According to optB88-vdW, hexagonal Sn₄Zr₅ (P6₃/mcm, no. 193) has a DOS within ~0.4 eV of EF of 0.585 states/eV per atom.
At the r2SCAN level, Pt2CoRu5Al8 (I4/mmm) (-2% biaxial strain in the (100) plane) shows a DOS within ~0.4 eV of EF of 0.443 states/eV per atom, an elastic strain energy of 15.66 meV per atom and a ⟨σ∥⟩ (tension positive) of -9.734 GPa.
At the PBEsol level, HfTi2Zn2Al2 (P2/m) shows a DOS within ~0.4 eV of EF of 0.731 states/eV per atom.
According to LAK, monoclinic Au₈Pd₃ (C2/m, no. 12) has a DOS within ~0.4 eV of EF of 0.263 states/eV per atom.
According to PBEsol, hexagonal InNb₃O₉ (P6mm, no. 183) has a DOS within ~0.4 eV of EF of 0.476 states/eV per atom.
According to optB86b-vdW+U+SOC, rhombohedral PoY (R3̄m, no. 166) has a DOS within ~0.4 eV of EF of 0.678 states/eV per atom.
At the r2SCAN level, rhombohedral Mo₃PtS₄Te₄ (R3m, no. 160) shows a DOS within ~0.4 eV of EF of 0.310 states/eV per atom.
According to AM05, Mn2Au10AlIn (I4/mmm) (spins ferromagnetic) has a DOS within ~0.4 eV of EF of 0.441 states/eV per atom, a spin polarization near EF of -33.09 % and a maximum site-projected spin moment of 4.101 μ_B.
At the r2SCAN level, cubic gallium(III) antimonide (Pa3̄, no. 205) shows a DOS within ~0.4 eV of EF of 0.135 states/eV per atom, a Hill shear modulus of 35.48 GPa, a modulus of elasticity (Hill average) of 86.71 GPa, an elastic tensor component C11 of 96.78 GPa, an elastic tensor component C12 of 29.58 GPa and an elastic tensor component C44 of 36.79 GPa. As measured, GaSb (F-43m) has a shear modulus of 34 GPa (polycrystal, 298 K). As measured, GaSb (zincblende, F-43m) has a Young's modulus of 88 GPa (isotropic polycrystal average).
At the r2SCAN level, orthorhombic Ge₄Hf₂Ni₄Ti (Immm, no. 71) (+0.8% uniaxial strain along [010]) shows a DOS within ~0.4 eV of EF of 0.409 states/eV per atom, an elastic strain energy of 0.560 meV per atom and an applied uniaxial stress (σ > 0 for tension) of 1.637 GPa.
At the PBEsol level, FeCoMn (Pnma) shows a DOS within ~0.4 eV of EF of 1.221 states/eV per atom.
According to PBEsol, orthorhombic Al₃Cd₃Ir₂Rh₄ (Pmmm, no. 47) has a DOS within ~0.4 eV of EF of 0.410 states/eV per atom, a Hill shear modulus of 88.08 GPa, a modulus of elasticity (Hill average) of 229.1 GPa, a ν (Hill average) of 0.301, a longitudinal sound speed in the polycrystalline material of 5.182 km s⁻¹ and a polycrystalline shear wave velocity of 2.767 km s⁻¹.
According to HISS, monoclinic GeSe₂Te₃Y₆ (C2/m, no. 12) has a DOS within ~0.4 eV of EF of 0.331 states/eV per atom.
At the r2SCAN level, monoclinic NbO₆Sr₂V (C2/m, no. 12) (spins alternating (001) planes) shows a DOS within ~0.4 eV of EF of 0.254 states/eV per atom and a maximum site-projected spin moment of 1.521 μ_B.
According to r2SCAN, hexagonal As₄Co₆Mg (P6̄m2, no. 187) has a DOS within ~0.4 eV of EF of 0.625 states/eV per atom.
According to r2SCAN, monoclinic Ni₂ScY₅Zn₄ (C2/m, no. 12) (+1% biaxial strain in the (001) plane) has a DOS within ~0.4 eV of EF of 0.643 states/eV per atom, an elastic strain energy of 1.633 meV per atom and a ⟨σ∥⟩ (tension positive) of 1.336 GPa.